Relaxed structures from a DFT study of Cr on Si's site at the C core of the 90° Shockley partial in SiC (F-43m)

They can include metastable forms and reference structures, such as a clean host or a free molecule. Learned potentials proposed many of the starting structures, and made any amorphous part.

The defect in the perfect supercell (C288CrSi287, charge -2, net moment 2 μB), relaxed in r2SCAN:
576
Lattice="16.0065 -15.0911 0 16.0065 15.0911 0 0 0 12.3218" pbc="T T T"
C 16.007 -13.205 0
Si 17.785 -12.577 0
C 12.449 -10.69 0
C 17.784 -10.691 0
Si 14.228 -10.061 0
Si 19.563 -10.062 0
C 8.892 -8.175 0
C 14.227 -8.175 0
C 19.561 -8.176 0.001
Si 10.671 -7.546 0
Si 16.006 -7.547 0
Si 21.34 -7.546 0
C 10.671 -5.66 0
C 16.005 -5.66 0
C 21.331 -5.659 0.006
Si 7.114 -5.031 0
Si 12.449 -5.032 0
Si 17.784 -5.031 0.001
Si 23.114 -5.032 0.009
C 7.115 -3.145 0
C 12.45 -3.145 0
C 17.784 -3.145 0
C 23.118 -3.144 0.003
C 28.459 -3.143 -0.001
Si 3.558 -2.516 0
Si 8.893 -2.516 0
Si 14.228 -2.516 0
Si 19.563 -2.516 0
Si 24.896 -2.512 0.004
C 3.558 -0.63 0
C 8.893 -0.63 0
C 14.228 -0.63 0
C 19.563 -0.629 0
C 24.896 -0.622 0.004
C 30.237 -0.628 0
Si 0.001 -0.001 0
Si 5.336 -0.001 0.001
Si 10.671 -0.002 0
Si 16.007 -0.001 0
Si 21.342 -0.001 0
Si 26.678 0.001 0
C 5.335 1.884 0
C 10.671 1.884 0.001
C 16.007 1.885 0
C 21.342 1.886 0
C 26.677 1.888 0
Si 7.114 2.513 0
Si 12.45 2.513 0
Si 17.785 2.514 0
Si 23.12 2.516 0
Si 28.456 2.515 0
C 7.113 4.398 0
C 12.451 4.398 0.001
C 17.785 4.401 0
C 23.12 4.402 0
Si 8.892 5.026 0.002
Si 14.228 5.029 0
Si 19.564 5.03 0
Si 24.899 5.03 0
C 8.891 6.908 0.004
C 14.229 6.916 0
C 19.564 6.916 0
Si 10.67 7.534 0.005
Si 16.007 7.545 0
Si 21.342 7.545 0
C 16.009 9.431 0
C 21.343 9.431 0
Si 12.456 10.061 0.001
Si 17.787 10.06 0
C 17.787 11.946 0
Si 14.23 12.576 0.001
C 10.696 9.404 0.057
Si 15.117 -12.577 1.54
C 15.117 -10.691 1.54
C 20.452 -10.691 1.541
Si 11.56 -10.061 1.54
Si 16.895 -10.062 1.54
C 11.56 -8.175 1.54
C 16.894 -8.176 1.541
C 22.23 -8.175 1.54
Si 8.003 -7.546 1.54
Si 13.338 -7.547 1.54
Si 18.673 -7.546 1.541
C 8.004 -5.66 1.54
C 13.338 -5.66 1.54
C 18.669 -5.66 1.543
C 24.005 -5.661 1.547
Si 9.782 -5.031 1.54
Si 15.116 -5.032 1.541
Si 20.447 -5.03 1.544
Si 25.783 -5.032 1.548
C 4.447 -3.145 1.54
C 9.782 -3.145 1.54
C 15.117 -3.145 1.54
C 20.45 -3.144 1.542
C 25.787 -3.144 1.542
Si 6.225 -2.516 1.541
Si 11.561 -2.517 1.54
Si 16.895 -2.516 1.54
Si 22.229 -2.515 1.542
Si 27.566 -2.517 1.539
C 0.891 -0.629 1.541
C 6.225 -0.63 1.541
C 11.561 -0.631 1.54
C 16.896 -0.63 1.54
C 22.23 -0.628 1.541
C 27.567 -0.63 1.54
Si 2.668 -0.001 1.541
Si 8.004 -0.002 1.541
Si 13.339 -0.002 1.54
Si 18.674 -0.001 1.54
Si 24.008 0.003 1.542
Si 29.345 -0.001 1.54
C 2.668 1.885 1.54
C 8.004 1.884 1.541
C 13.339 1.884 1.541
C 18.674 1.886 1.54
C 24.008 1.889 1.541
C 29.345 1.886 1.54
Si 4.446 2.514 1.54
Si 9.783 2.512 1.541
Si 15.118 2.514 1.54
Si 20.453 2.515 1.54
Si 25.788 2.515 1.54
C 9.783 4.397 1.542
C 15.118 4.4 1.54
C 20.453 4.401 1.54
C 25.788 4.402 1.541
Si 6.225 5.029 1.54
Si 11.563 5.023 1.543
Si 16.896 5.029 1.54
Si 22.231 5.031 1.54
C 11.565 6.906 1.545
C 16.897 6.916 1.54
C 22.231 6.917 1.54
Si 8.003 7.544 1.542
Si 13.34 7.543 1.541
Si 18.675 7.545 1.54
C 13.347 9.431 1.544
C 18.676 9.431 1.54
Si 15.122 10.06 1.542
Si 20.454 10.06 1.54
C 15.12 11.947 1.541
Si 16.897 12.575 1.54
C 16.007 -13.206 3.081
Si 17.785 -12.577 3.08
C 12.449 -10.69 3.081
C 17.785 -10.691 3.081
Si 14.227 -10.062 3.081
Si 19.563 -10.061 3.081
C 8.892 -8.175 3.081
C 14.227 -8.175 3.081
C 19.562 -8.175 3.081
Si 10.671 -7.546 3.081
Si 16.006 -7.547 3.081
Si 21.341 -7.546 3.081
C 10.671 -5.66 3.081
C 16.004 -5.66 3.081
C 21.338 -5.659 3.082
Si 7.115 -5.031 3.081
Si 12.449 -5.032 3.081
Si 17.782 -5.031 3.082
Si 23.117 -5.031 3.084
C 7.115 -3.145 3.081
C 12.449 -3.146 3.081
C 17.783 -3.145 3.081
C 23.119 -3.144 3.081
C 28.456 -3.145 3.08
Si 3.558 -2.516 3.081
Si 8.893 -2.516 3.081
Si 14.228 -2.517 3.081
Si 19.562 -2.515 3.081
Si 24.898 -2.514 3.081
C 3.558 -0.63 3.081
C 8.893 -0.63 3.081
C 14.228 -0.631 3.08
C 19.562 -0.629 3.081
C 24.898 -0.628 3.081
C 30.235 -0.63 3.08
Si 0 -0.001 3.081
Si 5.336 -0.001 3.081
Si 10.671 -0.002 3.081
Si 16.006 -0.001 3.081
Si 21.341 0 3.081
Si 26.677 -0.001 3.08
C 5.336 1.885 3.081
C 10.672 1.884 3.081
C 16.007 1.885 3.08
C 21.341 1.887 3.081
C 26.677 1.886 3.08
Si 7.115 2.514 3.081
Si 12.451 2.512 3.082
Si 17.785 2.514 3.08
Si 23.119 2.517 3.081
Si 28.456 2.514 3.081
C 7.114 4.401 3.081
C 12.451 4.396 3.083
C 17.785 4.401 3.08
C 23.12 4.403 3.081
Si 8.893 5.029 3.081
Si 14.229 5.029 3.081
Si 19.564 5.03 3.08
Si 24.899 5.03 3.081
C 8.893 6.916 3.082
C 14.23 6.915 3.081
C 19.564 6.916 3.08
Si 10.673 7.545 3.081
Si 16.008 7.545 3.081
Si 21.342 7.545 3.08
C 10.672 9.432 3.088
C 16.011 9.431 3.081
C 21.343 9.432 3.08
Si 12.45 10.06 3.081
Si 17.788 10.06 3.081
C 17.787 11.947 3.081
Si 14.228 12.575 3.08
Si 15.117 -12.577 4.621
C 15.117 -10.691 4.621
C 20.453 -10.69 4.621
Si 11.56 -10.062 4.621
Si 16.895 -10.062 4.621
C 11.56 -8.175 4.621
C 16.895 -8.175 4.621
C 22.231 -8.175 4.621
Si 8.003 -7.546 4.621
Si 13.338 -7.547 4.621
Si 18.673 -7.546 4.621
C 8.004 -5.66 4.621
C 13.338 -5.66 4.621
C 18.672 -5.66 4.621
C 24.008 -5.659 4.622
Si 9.782 -5.031 4.621
Si 15.116 -5.032 4.621
Si 20.45 -5.03 4.622
Si 25.787 -5.03 4.621
C 4.448 -3.145 4.621
C 9.782 -3.145 4.621
C 15.116 -3.145 4.621
C 20.451 -3.144 4.621
C 25.787 -3.143 4.62
Si 6.226 -2.516 4.621
Si 11.561 -2.517 4.621
Si 16.895 -2.516 4.621
Si 22.23 -2.515 4.621
Si 27.566 -2.517 4.62
C 0.89 -0.63 4.621
C 6.226 -0.63 4.621
C 11.561 -0.631 4.621
C 16.895 -0.63 4.621
C 22.23 -0.628 4.621
C 27.567 -0.63 4.621
Si 2.668 -0.001 4.621
Si 8.004 -0.001 4.621
Si 13.34 -0.003 4.621
Si 18.673 0 4.621
Si 24.008 0.001 4.62
Si 29.345 -0.001 4.621
C 2.668 1.886 4.621
C 8.004 1.885 4.621
C 13.34 1.883 4.621
C 18.674 1.886 4.621
C 24.009 1.888 4.62
C 29.345 1.886 4.621
Si 4.447 2.515 4.621
Si 9.783 2.514 4.621
Si 15.118 2.513 4.621
Si 20.452 2.515 4.621
Si 25.788 2.515 4.621
C 9.783 4.4 4.622
C 15.119 4.399 4.621
C 20.453 4.402 4.621
C 25.788 4.401 4.621
Si 6.225 5.03 4.621
Si 11.562 5.028 4.621
Si 16.897 5.029 4.621
Si 22.231 5.031 4.621
C 11.562 6.914 4.621
C 16.898 6.915 4.621
C 22.231 6.917 4.621
Si 8.004 7.546 4.622
Si 13.34 7.544 4.621
Si 18.675 7.545 4.621
C 13.341 9.43 4.621
C 18.677 9.431 4.62
Si 15.119 10.059 4.62
Si 20.455 10.06 4.621
C 15.118 11.946 4.62
Si 16.897 12.575 4.621
C 16.007 -13.206 6.161
Si 17.785 -12.576 6.161
C 12.449 -10.69 6.161
C 17.785 -10.69 6.161
Si 14.228 -10.062 6.161
Si 19.563 -10.061 6.161
C 8.892 -8.175 6.161
C 14.227 -8.175 6.161
C 19.563 -8.175 6.161
Si 10.671 -7.546 6.161
Si 16.005 -7.547 6.161
Si 21.342 -7.545 6.162
C 10.671 -5.66 6.161
C 16.005 -5.66 6.161
C 21.34 -5.659 6.161
Si 7.115 -5.031 6.161
Si 12.449 -5.032 6.161
Si 17.783 -5.031 6.161
Si 23.119 -5.031 6.161
C 7.115 -3.145 6.161
C 12.45 -3.146 6.161
C 17.783 -3.145 6.161
C 23.119 -3.143 6.16
C 28.457 -3.145 6.16
Si 3.558 -2.516 6.161
Si 8.893 -2.516 6.161
Si 14.228 -2.517 6.161
Si 19.562 -2.515 6.161
Si 24.898 -2.513 6.158
C 3.558 -0.629 6.161
C 8.893 -0.63 6.161
C 14.228 -0.631 6.161
C 19.562 -0.629 6.161
C 24.897 -0.626 6.16
C 30.235 -0.63 6.161
Si 0 -0.001 6.161
Si 5.336 -0.001 6.161
Si 10.672 -0.002 6.161
Si 16.006 -0.001 6.161
Si 21.341 0 6.161
Si 26.677 0 6.161
C 5.336 1.886 6.161
C 10.672 1.884 6.161
C 16.007 1.885 6.161
C 21.341 1.887 6.161
C 26.677 1.886 6.161
Si 7.114 2.514 6.161
Si 12.451 2.512 6.161
Si 17.785 2.514 6.161
Si 23.12 2.517 6.16
Si 28.456 2.514 6.161
C 7.114 4.401 6.161
C 12.452 4.397 6.16
C 17.785 4.401 6.161
C 23.12 4.403 6.161
Si 8.893 5.03 6.162
Si 14.229 5.029 6.161
Si 19.564 5.03 6.161
Si 24.898 5.03 6.161
C 8.893 6.916 6.162
C 14.23 6.915 6.16
C 19.564 6.916 6.161
Si 10.672 7.545 6.161
Si 16.008 7.545 6.16
Si 21.342 7.545 6.161
C 10.671 9.43 6.154
C 16.012 9.431 6.159
C 21.343 9.432 6.161
Si 12.45 10.059 6.161
Si 17.788 10.06 6.16
C 17.787 11.947 6.16
Si 14.229 12.575 6.161
Si 15.117 -12.577 7.701
C 15.117 -10.69 7.701
C 20.453 -10.69 7.702
Si 11.56 -10.061 7.701
Si 16.895 -10.062 7.701
C 11.56 -8.175 7.701
C 16.895 -8.175 7.701
C 22.231 -8.175 7.702
Si 8.003 -7.546 7.701
Si 13.338 -7.547 7.701
Si 18.673 -7.546 7.702
C 8.004 -5.66 7.701
C 13.338 -5.66 7.701
C 18.671 -5.66 7.7
C 24.009 -5.659 7.7
Si 9.782 -5.031 7.701
Si 15.116 -5.032 7.702
Si 20.448 -5.031 7.7
Si 25.788 -5.026 7.693
C 4.447 -3.145 7.701
C 9.782 -3.145 7.701
C 15.117 -3.145 7.702
C 20.451 -3.144 7.7
C 25.788 -3.14 7.695
Si 6.225 -2.516 7.701
Si 11.56 -2.517 7.702
Si 16.895 -2.516 7.702
Si 22.229 -2.514 7.7
Si 27.567 -2.515 7.7
C 0.891 -0.629 7.701
C 6.225 -0.63 7.701
C 11.561 -0.631 7.701
C 16.896 -0.63 7.702
C 22.229 -0.628 7.7
C 27.567 -0.629 7.701
Si 2.669 0 7.701
Si 8.004 -0.001 7.701
Si 13.339 -0.002 7.702
Si 18.674 -0.001 7.702
Si 24.007 0.005 7.698
Si 29.345 -0.001 7.702
C 2.668 1.886 7.701
C 8.004 1.884 7.701
C 13.34 1.884 7.701
C 18.674 1.886 7.702
C 24.009 1.89 7.699
C 29.345 1.886 7.701
Si 4.447 2.514 7.701
Si 9.782 2.513 7.701
Si 15.118 2.514 7.702
Si 20.453 2.515 7.701
Si 25.788 2.516 7.701
C 9.783 4.398 7.701
C 15.118 4.4 7.702
C 20.453 4.401 7.701
C 25.788 4.402 7.701
Si 6.225 5.03 7.702
Si 11.562 5.025 7.7
Si 16.896 5.029 7.701
Si 22.231 5.031 7.701
C 11.564 6.908 7.698
C 16.897 6.916 7.701
C 22.231 6.917 7.701
Si 8.004 7.546 7.703
Si 13.341 7.545 7.701
Si 18.675 7.545 7.702
C 13.351 9.43 7.696
C 18.676 9.431 7.701
Si 15.124 10.06 7.699
Si 20.454 10.06 7.701
C 15.121 11.947 7.7
Si 16.898 12.575 7.7
C 16.007 -13.205 9.241
Si 17.785 -12.577 9.241
C 12.449 -10.689 9.241
C 17.785 -10.69 9.242
Si 14.228 -10.061 9.242
Si 19.563 -10.062 9.242
C 8.892 -8.175 9.242
C 14.227 -8.175 9.242
C 19.561 -8.176 9.241
Si 10.671 -7.546 9.242
Si 16.006 -7.546 9.242
Si 21.341 -7.547 9.242
C 10.671 -5.66 9.242
C 16.005 -5.66 9.242
C 21.334 -5.66 9.238
Si 7.114 -5.031 9.242
Si 12.449 -5.031 9.242
Si 17.784 -5.032 9.242
Si 23.116 -5.03 9.238
C 7.115 -3.145 9.242
C 12.45 -3.145 9.242
C 17.784 -3.145 9.242
C 23.119 -3.143 9.239
C 28.463 -3.14 9.238
Si 3.558 -2.516 9.242
Si 8.893 -2.516 9.242
Si 14.228 -2.517 9.242
Si 19.563 -2.516 9.242
Si 24.898 -2.509 9.233
C 3.558 -0.63 9.241
C 8.893 -0.63 9.242
C 14.228 -0.631 9.242
C 19.563 -0.629 9.242
C 24.894 -0.619 9.236
C 30.237 -0.627 9.241
Si 0.002 0 9.242
Si 5.336 -0.001 9.241
Si 10.671 -0.002 9.242
Si 16.007 -0.001 9.242
Si 21.342 -0.001 9.242
Si 26.677 0 9.242
C 5.335 1.885 9.242
C 10.672 1.884 9.242
C 16.007 1.885 9.242
C 21.342 1.886 9.242
C 26.678 1.888 9.241
Si 7.114 2.513 9.242
Si 12.45 2.513 9.242
Si 17.785 2.514 9.242
Si 23.12 2.516 9.241
Si 28.456 2.515 9.241
C 7.114 4.398 9.241
C 12.451 4.398 9.242
C 17.785 4.401 9.242
C 23.12 4.402 9.241
Si 8.892 5.027 9.241
Si 14.228 5.029 9.242
Si 19.564 5.03 9.242
Si 24.899 5.03 9.242
C 8.892 6.912 9.243
C 14.229 6.916 9.242
C 19.564 6.916 9.242
Si 10.672 7.538 9.241
Si 16.007 7.545 9.242
Si 21.342 7.545 9.242
C 10.705 9.416 9.184
C 16.01 9.431 9.241
C 21.343 9.431 9.242
Si 12.459 10.065 9.237
Si 17.787 10.06 9.241
C 17.787 11.947 9.241
Si 14.232 12.577 9.239
Si 15.118 -12.575 10.781
C 15.118 -10.689 10.782
C 20.45 -10.694 10.782
Si 11.56 -10.061 10.782
Si 16.896 -10.061 10.782
C 11.56 -8.175 10.782
C 16.895 -8.175 10.782
C 22.224 -8.185 10.781
Si 8.003 -7.546 10.782
Si 13.338 -7.546 10.782
Si 18.673 -7.547 10.782
C 8.004 -5.66 10.782
C 13.338 -5.66 10.782
C 18.672 -5.66 10.782
C 23.946 -5.687 10.79
Si 9.782 -5.031 10.782
Si 15.116 -5.032 10.782
Si 20.451 -5.031 10.783
Cr 25.788 -5.032 10.781
C 4.447 -3.145 10.782
C 9.782 -3.145 10.782
C 15.117 -3.145 10.782
C 20.452 -3.145 10.782
C 25.793 -3.076 10.774
Si 6.225 -2.516 10.782
Si 11.56 -2.517 10.782
Si 16.896 -2.516 10.782
Si 22.232 -2.517 10.782
Si 27.575 -2.51 10.778
C 0.89 -0.63 10.782
C 6.225 -0.63 10.782
C 11.561 -0.631 10.782
C 16.896 -0.63 10.782
C 22.231 -0.629 10.782
C 27.574 -0.62 10.783
Si 2.668 -0.001 10.782
Si 8.004 -0.002 10.782
Si 13.339 -0.002 10.782
Si 18.674 -0.001 10.782
Si 24.009 0.001 10.781
Si 29.35 0.004 10.782
C 2.667 1.884 10.782
C 8.004 1.884 10.782
C 13.339 1.884 10.782
C 18.674 1.886 10.782
C 24.009 1.888 10.782
C 29.348 1.889 10.781
Si 4.445 2.513 10.782
Si 9.782 2.513 10.782
Si 15.117 2.514 10.782
Si 20.453 2.515 10.782
Si 25.788 2.515 10.782
C 9.782 4.399 10.782
C 15.118 4.4 10.782
C 20.453 4.401 10.782
C 25.788 4.402 10.782
Si 6.222 5.024 10.781
Si 11.561 5.027 10.782
Si 16.896 5.03 10.782
Si 22.231 5.03 10.782
C 11.561 6.912 10.783
C 16.896 6.916 10.782
C 22.231 6.917 10.782
Si 8 7.535 10.786
Si 13.338 7.545 10.782
Si 18.675 7.545 10.782
C 13.343 9.432 10.781
C 18.676 9.431 10.782
Si 15.12 10.06 10.782
Si 20.454 10.06 10.782
C 15.119 11.947 10.781
Si 16.897 12.575 10.782
